Calculated properties

[DFT (r2SCAN)] CoAs (cobalt arsenide) (Pnma): ω_p = 3.88 eV, root-mean-square Fermi velocity = 4.66 ×10⁵ m/s, λ × ρ_0 = 15.9 ×10⁻¹⁶ Ω m², lowest plasma frequency ω_p = 3.38 eV, ħω_p (max) = 4.38 eV, resistivity–mean free path product along the best axis = 12.3 ×10⁻¹⁶ Ω m²